Computed values

formula & system & functional & remark & result \\
\hline
transition state of the gas-phase oxidative addition Ru(chd)(CO)2 + HCl → RuH(chd)Cl(CO)2 & singlet path, step 1 of 2; chd: 1,3-cyclohexadiene & ωB97X-D3(BJ) & - & Cl-H distance (bond that the reaction breaks) 1.30 Å; Cl-H Mayer bond order (bond that the reaction breaks) 0.87; Ru-Cl distance (bond that the reaction forms) 2.59 Å; Ru-Cl Mayer bond order (bond that the reaction forms) 0.35; Ru-H distance (bond that the reaction forms) 2.32 Å; Ru-H Mayer bond order (bond that the reaction forms) 0.05 \\
the gas-phase oxidative addition Pt(CH3)2(CO)2 + HCl → PtH(CH3)2Cl(CO)2 & - & ωB97X-D3(BJ) & the path may end in a higher isomer of the product & Cl-H distance (broken bond, in the product) 3.98 Å; Cl-H Mayer bond order (broken bond, in the product) 0.13; Pt-Cl distance (new bond in the product) 2.43 Å; Pt-Cl Mayer bond order (new bond in the product) 0.64; Pt-H distance (new bond in the product) 1.56 Å; Pt-H Mayer bond order (new bond in the product) 0.81 \\